{"compound": "Ti₃Mo₃C₂N₄", "space_group": "P3m1, No. 156", "system": "substitutional O impurity at the N site (O_N) (site 1 of 4), dopant: O, 8.33%", "method": "PBEsol", "N(E) within ~0.4 eV of EF [states/eV per atom]": 0.448}
{"compound": "La₄Y₂O₉", "space_group": "P3m1, No. 156", "system": "substitutional Hf impurity at the La site (Hf_La) (site 3 of 4), 1 of 12 replaced", "method": "PBE", "c [Å]": 18.60, "⟨dNN⟩ (dopant site, 4-fold coordination) [Å]": 2.044, "ΔV/V (per-atom volumes) [%]": 0.301}
{"compound": "calcium dichloride (CaCl₂)", "space_group": "R3̄m, No. 166", "system": "freestanding sheet, 5 layers thick", "method": "rev-vdW-DF2", "average nearest-neighbor distance [Å]": 2.744, "thickness between the outermost atoms [Å]": 25.64, "mean spacing of neighbouring layers [Å]": 5.708}
{"compound": "NbReSi", "space_group": "P31m, No. 157", "system": "substitutional Al impurity at the Si site (Al_Si) (6-fold site), 1 of 9 replaced", "method": "PET-OMAD-S (machine-learned potential)", "substitutional energy [eV]": 0.90}
{"compound": "ordered Sn₀.₂₅Ge₀.₇₅S₀.₅Se₀.₅", "space_group": "Pm, No. 6", "system": "freestanding sheet, 1-layer", "method": "MACE-MPA-0 (machine-learned potential)", "remark": "doubtful: it includes the strain energy of another functional's geometry", "E_f [eV/atom]": -0.26}
{"compound": "RuAl₂", "space_group": "I4/mmm, No. 139", "system": "(100)-oriented surface, 12.5 Å thick", "method": "PBE", "workfunction [eV]": 4.29}
{"compound": "Bh CoPt", "space_group": "P6̄m2, No. 187", "system": "(112̄0)-oriented surface, 8.0 Å thick", "method": "PBE", "remark": "doubtful: it includes the strain energy of another functional's geometry", "surface energy γ [J/m2]": 2.38}
{"compound": "NiAs-type vanadium monophosphide", "space_group": "P6₃/mmc, No. 194", "system": "(101̄0)-oriented surface, 8.1 Å thick", "method": "MS2", "remark": "doubtful", "N(E) within ~0.2 eV of EF [states/eV per atom]": 0.444, "spin polarisation near the Fermi level [%]": 37.95, "largest atomic spin magnetic moment [Bohr magnetons]": 1.296}
{"compound": "Li2TaNbO6", "space_group": "R3", "method": "PBE0@PBE", "calculated maximum bandgap in the neighbourhood of the Fermi energy [eV]": 6.159, "calculated gap between the highest occupied and lowest unoccupied levels [eV]": 6.159}
{"compound": "In2Al2P3As", "space_group": "P1", "system": "under +0.5% of biaxial strain in the (001) plane (on the ordered crystal's own axes)", "method": "PBEsol", "lattice constant a [Å]": 4.070, "unit-cell parameter b [Å]": 6.975, "c [Å]": 7.019}
{"compound": "B2 rubidium chloride", "system": "(110)-oriented surface, 11.0 Å thick", "method": "LAK", "remark": "doubtful: it includes the strain energy of another functional's geometry", "surface energy γ [J/m2]": 0.26}
{"compound": "LaIrGe3", "space_group": "I4mm", "method": "PET-OMat-S (machine-learned potential)", "volume per atom [Å3/atom]": 20.4}